Computed values

Q: What does r2SCAN give for CsCl-type AgSc?
A: The density is 6.37 g/cm³, the energy above competing phases is -23 meV/atom, the cohesive energy is 3.71 eV/atom and the states at Fermi level is 0.68 per eV per atom.

Task: estimate the r2SCAN result for orthorhombic Rb$_2$CuVS$_4$ (rubidium copper vanadium sulfide) (space group Fddd).
Answer: density 3.19 g/cm³, energy above competing phases -24 meV/atom and cohesive energy 3.95 eV/atom

Q: What does r2SCAN give for trigonal Nb$_7$Ti$_8$La$_8$Ba$_{12}$SbO$_{60}$ (space group P3m1)?
A: The density is 6.27 g/cm³, the energy above competing phases is 31 meV/atom and the cohesive energy is 6.57 eV/atom.

Task: estimate the r2SCAN+rVV10 result for orthorhombic HfAsSe (space group Immm).
Answer: density 9.23 g/cm³, energy above competing phases -9 meV/atom, cohesive energy 5.37 eV/atom and states at Fermi level 0.13 per eV per atom

Q: What does r2SCAN give for cubic Li$_2$Pt$_3$B (lithium platinum boride) (space group P4$_3$32)?
A: The density is 12.95 g/cm³, the energy above competing phases is -3 meV/atom, the cohesive energy is 5.00 eV/atom and the states at Fermi level is 0.30 per eV per atom.

Q: What does r2SCAN give for hexagonal Gd$_2$FeNi intermetallic (space group P6$_3$/mmc)?
A: The density is 7.54 g/cm³, the energy above competing phases is 63 meV/atom, the cohesive energy is 4.44 eV/atom and the states at Fermi level is 0.72 per eV per atom.

Task: estimate the r2SCAN+U+rVV10 result for rhombohedral NiGeB$_2$O$_6$ (space group R$\bar{3}$).
Answer: density 4.86 g/cm³ and energy above competing phases -11 meV/atom

Task: estimate the r2SCAN+U result for cryolite-type sodium hexafluorochromate(III).
Answer: density 3.21 g/cm³ and energy above competing phases -40 meV/atom

Q: What does r2SCAN give for tetragonal Sc$_3$UN$_4$ (scandium uranium nitride) (space group I4/mmm)?
A: The density is 7.26 g/cm³, the energy above competing phases is 47 meV/atom, the cohesive energy is 6.55 eV/atom and the states at Fermi level is 0.45 per eV per atom.

Q: What does r2SCAN give for cubic Ti$_2$TaSn intermetallic (space group Fm$\bar{3}$m)?
A: The density is 9.21 g/cm³, the energy above competing phases is 83 meV/atom, the cohesive energy is 5.33 eV/atom and the states at Fermi level is 0.90 per eV per atom.

Q: What does r2SCAN give for hexagonal TaFeB (tantalum iron boride) (space group P$\bar{6}$2m)?
A: The density is 12.51 g/cm³, the energy above competing phases is 29 meV/atom, the cohesive energy is 6.81 eV/atom and the states at Fermi level is 0.39 per eV per atom.

Q: What does r2SCAN give for cubic PbPtS (lead platinum sulfide) (space group P2$_1$3)?
A: The density is 11.70 g/cm³, the energy above competing phases is 54 meV/atom and the cohesive energy is 4.28 eV/atom.

Q: What does r2SCAN+rVV10 give for monoclinic GeTe$_2$ (germanium ditelluride) (space group P2$_1$/c)?
A: The density is 5.05 g/cm³, the energy above competing phases is 29 meV/atom and the cohesive energy is 3.04 eV/atom.

Q: What does r2SCAN+rVV10 give for NaInS2 (space group R-3m) (no spin)?
A: The density is 4.07 g/cm³ and the cohesive energy is 3.60 eV/atom.

Task: estimate the r2SCAN result for Ba8Au5 (space group C2/m).
Answer: density 6.47 g/cm³, energy above competing phases 11 meV/atom, cohesive energy 3.19 eV/atom and states at Fermi level 0.88 per eV per atom

Task: estimate the r2SCAN result for Y3U2Ru4 (space group C2/m).
Answer: density 9.56 g/cm³, energy above competing phases 46 meV/atom, cohesive energy 5.83 eV/atom and states at Fermi level 0.64 per eV per atom

Q: What does r2SCAN give for Al$_2$Ca$_3$Si$_3$O$_{12}$ garnet?
A: The density is 3.61 g/cm³, the energy above competing phases is -28 meV/atom and the cohesive energy is 6.38 eV/atom.
Experiment gives it a density of 3.5 g/cm³ (grossular garnet, specific gravity of mineral).

Task: estimate the r2SCAN result for monoclinic Pd$_4$AuB (palladium gold boride) (space group C2/m).
Answer: density 12.27 g/cm³, energy above competing phases -15 meV/atom, cohesive energy 4.58 eV/atom and states at Fermi level 0.28 per eV per atom

Task: estimate the r2SCAN result for tetragonal Fe$_4$CoGa intermetallic (space group P4/mmm).
Answer: density 8.17 g/cm³, energy above competing phases 80 meV/atom, cohesive energy 4.45 eV/atom and states at Fermi level 0.54 per eV per atom

Q: What does r2SCAN give for tetragonal Hf$_2$Rh intermetallic (space group I4/mmm)?
A: The density is 13.76 g/cm³, the energy above competing phases is -9 meV/atom, the cohesive energy is 6.75 eV/atom and the states at Fermi level is 0.68 per eV per atom.

Task: estimate the r2SCAN+rVV10 result for Sn3GeTe4 (space group R3m).
Answer: density 6.25 g/cm³, energy above competing phases 19 meV/atom and cohesive energy 3.27 eV/atom

Task: estimate the r2SCAN result for tetragonal Mo$_4$Cr$_3$ intermetallic (space group I4/mmm).
Answer: density 8.88 g/cm³, energy above competing phases 144 meV/atom, cohesive energy 4.57 eV/atom and states at Fermi level 0.28 per eV per atom

Q: What does r2SCAN give for orthorhombic RuNbO$_4$ (ruthenium niobium oxide) (space group Cmmm)?
A: The density is 6.33 g/cm³, the energy above competing phases is 97 meV/atom, the cohesive energy is 6.05 eV/atom and the states at Fermi level is 0.34 per eV per atom.

Q: What does r2SCAN+rVV10 give for cubic La$_4$RuAg intermetallic (space group F$\bar{4}$3m)?
A: The density is 7.43 g/cm³, the energy above competing phases is 4 meV/atom, the cohesive energy is 4.71 eV/atom and the states at Fermi level is 0.92 per eV per atom.